First-principles data

Within DFT-PBE, ScIn2AlN4 [C2/m, monoclinic] (remark: doubtful: it includes the strain energy of another functional's geometry) is found to have a formation energy per atom of -0.49 eV/atom.

Within DFT (LDA), SnZnSSe [P3m1, trigonal] is found to have a formation energy per atom of -0.44 eV/atom.

Zr3HfTi4Si8 [Pmm2, orthorhombic] was studied in MACE-MPA-0 (machine-learned potential), where its formation energy per atom equals -0.53 eV/atom.

HfWZr2Si4 [Pm, monoclinic] was studied in LAK (remark: doubtful: it includes the strain energy of another functional's geometry), where its formation energy per atom equals -0.56 eV/atom.

SnBeS2 [P-6m2, hexagonal] was studied in rVV10, where its formation energy per atom equals -0.66 eV/atom.

Cd3Se4 [C2/m, monoclinic] was studied in WC (remark: doubtful: it includes the strain energy of another functional's geometry), where its formation energy per atom equals -0.39 eV/atom.

Within DFT-PBE, In3ScN4 [Pm, monoclinic] (remark: doubtful: it includes the strain energy of another functional's geometry) is found to have a formation energy per atom of -0.30 eV/atom.

CoP [P-6m2, hexagonal] was studied in LAK (remark: doubtful: it includes the strain energy of another functional's geometry), where its formation energy per atom equals 0.00 eV/atom. Experimentally, CoP (Pnma) has a formation enthalpy of -35 kcal/mol (298 K).

BiTiO3 [R3m] was studied in DFT-PBEsol, where its formation energy per atom equals -2.06 eV/atom.

L11 CoPt [R-3m] was studied in DFT-r2SCAN (remark: doubtful: it includes the strain energy of another functional's geometry), where its formation energy per atom equals -0.07 eV/atom. When CoPt (P4/mmm) is measured, the formation enthalpy is -26.8 kJ/mol (ordered).

Ba2TiSbS6 [P-3m1, trigonal] was studied in DFT-PBEsol, where its formation energy per atom equals -1.50 eV/atom.

Within DFT (LDA), In4Ga2P3Sb3 [Cm, monoclinic] is found to have a formation energy per atom of -0.13 eV/atom.

PtCu [Cmmm, orthorhombic] was studied in DFT-r2SCAN (remark: doubtful: it includes the strain energy of another functional's geometry), where its formation energy per atom equals -0.10 eV/atom.

CuScS2 [Pmn21, orthorhombic] was studied in DFT-PBE, where its formation energy per atom equals -1.12 eV/atom.

Within PET-OMat-S (machine-learned potential), TaMnCoAl [F-43m] is found to have a formation energy per atom of -0.41 eV/atom.

Within SevenNet-0 (machine-learned potential), Sn2GeSi2 [R3m, rhombohedral] is found to have a formation energy per atom of 0.13 eV/atom.